Computed values

compound; symmetry; system; functional; remark; result
OP3S4Sc8; R-3m, No. 166; P-site Se (Se_P), on 1 of 6 sublattice sites; DFT-PBEsol; -; electronic DOS in a window of about ±0.4 eV centered on the Fermi energy 0.412 states/eV per atom
(100) delta-Bi2Pt surface; -; 11.2 Å thick film; SevenNet-l3i5 (machine-learned potential); -; specific surface energy 0.89 J/m^2
Be15Cu16Fe; Fm-3m, No. 225; -; DFT-r2SCAN; -; cell parameter a 10.77 Å
(100) BaSiTe3 surface; P-1, No. 2; 16.9 Å thick film; SCAN+rVV10; doubtful: it includes the strain energy of another functional's geometry; specific surface energy 0.20 J/m^2
AuGa2Se4; P-42m, No. 111; neutral vacancy on the Se sublattice (V_Se), 28-atom simulation cell, with respect to the elemental phases; DFT-PBEsol; -; formation energy 1.14 eV
Al2Ga4P3Sb3; Pm, No. 6; Ga-site Si (Si_Ga) (next to 1 P and 3 Sb), on 1 of 8 sublattice sites; GAM; -; computed HOMO-LUMO gap 0.000 eV
Na3Cu3P2Se4S4; P1; -; DFT-r2SCAN; -; "density ρ 3.617 g/cm^3; mean nearest-neighbour distance 2.277 Å; cell parameter a 6.293 Å; unit-cell parameter b 6.399 Å; lattice parameter c 8.731 Å; average bond length from S to its 2 closest atoms 2.171 Å"
ZrTiGe4O12; C2; neutral Li interstitial, 36-atom cell, from the pure elements; DFT-r2SCAN; -; formation energy -1.73 eV
(100) Hg2MgTe5Zn2 surface; I-4m2, No. 119; 8.9 Å thick film; DFT-PBEsol; -; ionization energy 5.05 eV
Cl2Ti; R3m, No. 160; two-dimensional (2D) nanosheet, 1L nanosheet; DFT (LDA); -; directionally averaged hole effective mass (harmonic mean) 0.598 m_e
Nb2GaC MAX phase; P63/mmc; Mg substituting for Ga, 1 in 8; DFT-PBEsol; -; electronic DOS in a window of about ±0.4 eV centered on the Fermi energy 0.395 states/eV per atom
CoH6LaSr; F-43m, No. 216; -; DFT-HSE06; doubtful; maximum site-projected spin moment 1.434 μB